With RPBE ΔSCF on r2SCAN+rVV10 geometries, we obtain for a Co atom (in C4CoO4; bonded to 4 C, and to Si of the surface; Co-C 1.75 to 2.02 Å, Co-surface Si 2.28 Å) of reacted Co2(CO)8 (split into 2 × C4CoO4 (on Co and Si)) on bare CoSi2(111) slab whose topmost trilayer is Si–Co–Si (surface coverage 0.91 nm⁻²) (remark: its lab check passed, but had no case like this; its calibration, in a metal, may not carry over; other products may be lower; less sure for a transition metal in a compound) an EB(Co 2p3/2) (EF = 0, calibrated to one experimental line) of 779.70 eV. Calculations on a surface Co atom (bonded to 9 Co, and to S of the adsorbate; level with the adsorbate-free surface's top heavy atom) beside reacted thiophene (rearranged) on bare Co(0001) (coverage 1.19 per nm²) with RPBE ΔSCF on r2SCAN+rVV10 geometries (remark: its lab check passed, but had no case like this; its calibration, in a metal, may not carry over; other products may be lower; about the mean of a spin-split line) yield an EB(Co 2p3/2) (EF = 0, calibrated to one experimental line) of 778.25 eV.